First-principles data

ZnNiSi2O6 (C2/c) | r2SCAN+rVV10 (remark: the magnetic order is undecided) | total magnetic moment per atom: 0.2 μB/atom
LiSb2(PO4)3 (P21/c) | r2SCAN+rVV10 | total magnetic moment per atom: 0.0 μB/atom
In8Mo12O47 (P1) | r2SCAN | total magnetic moment per atom: 0.0 μB/atom
LiGe26Te27 (Fm-3m) | HSEsol | total magnetic moment per atom: 0.0 μB/atom
Ti3Ir3Al2 (R3m) | r2SCAN | total magnetic moment per atom: 0.0 μB/atom
Mg2CdZn2S5 (I-4m2) | r2SCAN+rVV10 | total magnetic moment per atom: 0.0 μB/atom
NaAg7Al8O16 (P1) | r2SCANh | total magnetic moment per atom: 0.0 μB/atom
GaSb(BO3)2 (C2) | HSE06 | total magnetic moment per atom: 0.0 μB/atom
Li3LaGa2 (C2/m) | r2SCAN+rVV10 | total magnetic moment per atom: 0.0 μB/atom
NaMo3Te3 (P63/m) | r2SCAN+rVV10 | total magnetic moment per atom: 0.0 μB/atom
ilmenite-type LiTaO3 | r2SCAN+U | total magnetic moment per atom: 0.0 μB/atom
Ca3Mn2O7 (Cmc21) | HSE06 | total magnetic moment per atom: 0.0 μB/atom